- TiHf₂C₂N (I4mm), Mo_{Hf} defect (next to 2 C and 4 N), site fraction 1/10: PET-OMAD-S (machine-learned potential) substitution energy 2.89 eV
- CdAl2S4 (I41/amd), Cl substituting for S, 1 in 16: GGA-PBEsol substitution energy 1.04 eV
- InGaSe₃ (R32), Zn_{Ga} defect, site fraction 1/6: LDA (remark: doubtful: it includes the strain energy of another functional's geometry) substitution energy 0.70 eV
- GeSi₂O₆ (C2), Sb_{Ge} defect, site fraction 1/4: r²SCAN (remark: doubtful: it includes the strain energy of another functional's geometry) substitution energy 2.85 eV
- sulvanite-type Cu₃VSe₄, Co_{Cu} defect, site fraction 1/12: PET-OMat-S (machine-learned potential) substitution energy 0.47 eV
- PdNiSi₂ (Pmn2₁), Zn_{Si} defect (site 2 of 2), site fraction 1/16: PET-OMat-S (machine-learned potential) substitution energy 0.15 eV
- half-Heusler HfNiSn (F4̄3m), Sb_{Sn} defect, site fraction 1/8: PET-OMat-S (machine-learned potential) substitution energy -0.14 eV
- ordered In₀.₇₅Ga₀.₂₅Se₀.₇₅S₀.₂₅ (P3m1), Hg_{Ga} defect, at a (0001) biaxial strain of -1.6% (ordered structure's axes), site fraction 1/4: PBE+D3 (remark: doubtful: it includes the strain energy of another functional's geometry) substitution energy 1.22 eV
- TiMo₂ReS₈ (Pmm2), P_{S} defect (next to 2 Mo and 1 Ti), site fraction 1/16: MACE-MPA-0 (machine-learned potential) (remark: doubtful: it includes the strain energy of another functional's geometry) substitution energy 1.40 eV
- ordered ZnS₀.₂Te₀.₈ (R3m), Ga_{Zn} defect (site 2 of 5), site fraction 1/20: r²SCAN substitution energy 0.98 eV
- GaAlSb2 (R3m), Ge substituting for Ga, 1 in 7: LDA (remark: doubtful: it includes the strain energy of another functional's geometry) substitution energy 1.06 eV
- PdAu (R3̄m), Hg_{Au} defect, site fraction 1/16: MACE-MPA-0 (machine-learned potential) substitution energy -0.16 eV
- ordered Ta₀.₅Nb₀.₅N (P6̄), H_{N} defect, site fraction 1/18: PET-OMat-S (machine-learned potential) substitution energy 2.57 eV
- GeSi5 (P-3m1), Bi substituting for Ge, 1 in 8: GGA-PBEsol substitution energy 1.58 eV
- ordered In₀.₅Al₀.₅P₀.₅Sb₀.₅ (P3m1), Pb_{In} defect, site fraction 1/9: LDA (remark: doubtful: it includes the strain energy of another functional's geometry) substitution energy 1.09 eV
- ordered Ga₀.₅Al₀.₅Bi (P1), Sb_{Bi} defect (site 6 of 6), site fraction 1/12: GGA-PBE substitution energy -0.41 eV
- Be3P2 (Ia-3), Cu substituting for Be, 1 in 24: r2SCAN+D3(BJ)-ATM (remark: doubtful) substitution energy 0.62 eV
- BiTaN2S (P-6m2), Pb substituting for Bi, 1 in 6: LAK (remark: doubtful: it includes the strain energy of another functional's geometry) substitution energy -0.28 eV
- ordered Cd₀.₅Hg₀.₅Te (R3m), Al_{Hg} defect, site fraction 1/7: PET-OMat-S (machine-learned potential) substitution energy -0.53 eV
- TaAlB4 (Pmmm), Ga substituting for Al, 1 in 4: MACE-MPA-0 (machine-learned potential) substitution energy 1.89 eV
- Si2CGe (P-4m2), Bi substituting for Ge, 1 in 8: GGA-PBEsol substitution energy 1.95 eV
- TaWMo₂Se₈ (Pmm2), I_{Se} defect (next to 1 Mo and 2 W), site fraction 1/16: PET-OMAD-S (machine-learned potential) (remark: doubtful: it includes the strain energy of another functional's geometry) substitution energy 1.25 eV
- ordered SnSi₁.₅Ge₀.₅N₄ (Pm), Hf_{Sn} defect (site 1 of 2), site fraction 1/4: LDA (remark: doubtful: it includes the strain energy of another functional's geometry) substitution energy -4.02 eV
- ordered Sn₀.₅Ge₀.₅ (Cm), Sb_{Ge} defect (site 1 of 5), site fraction 1/15: MACE-MPA-0 (machine-learned potential) substitution energy 0.04 eV
- LuVS4 (I41/amd), Ti substituting for V, 1 in 6: AM05 (remark: doubtful: it includes the strain energy of another functional's geometry) substitution energy -0.35 eV
- γ-CuI (F-43m), S substituting for I, 1 in 16: r²SCAN substitution energy -0.08 eV
- InBNSb (R3m), S_{N} defect, site fraction 1/7: MACE-MPA-0 (machine-learned potential) substitution energy -0.11 eV
- Ge3Si (P3m1), In substituting for Ge (site 2 of 6), 1 in 24: rVV10 (remark: doubtful: it includes the strain energy of another functional's geometry) substitution energy 0.79 eV
- Zr2CrB2 (P4/mbm), Hf substituting for Zr, 1 in 12: PET-OMat-S (machine-learned potential) (remark: not the ground state) substitution energy -0.15 eV
- ordered LiTa₀.₅Nb₀.₅O₃ (R3), Cd_{Li} defect (site 1 of 2), site fraction 1/8: PW91 (remark: doubtful: it includes the strain energy of another functional's geometry) substitution energy 3.72 eV
- Li3N-type Na₃N, C_{N} defect, site fraction 1/8: GGA-PBEsol substitution energy 3.24 eV
- InGaBAs₃ (P3m1), Sn_{As} defect (next to 3 B and 1 Ga), site fraction 1/12: GGA-PBEsol (remark: doubtful: it includes the strain energy of another functional's geometry) substitution energy -0.07 eV